Calculated properties

Task: estimate the r2SCAN on r2SCAN+rVV10 geometries result for a surface Mo atom (bonded to O and 10 Mo, and to C of the adsorbate; 1.1 Å below the adsorbate-free surface's top heavy atom; one of 2 alike) beside reacted AlMe3 (split into C2H6Al (on O) and CH3 (on Mo)) on Mo(110)-(2×1) with 0.5 ML of O in threefold hollow sites (coverage 0.89 per nm²) (remark: other products may be lower).
Answer: ground-state q$_{Bader}$(Mo) 0.58 e and atoms-in-molecules (AIM) charge on Mo with the core vacancy present and its charge counted 0.12 e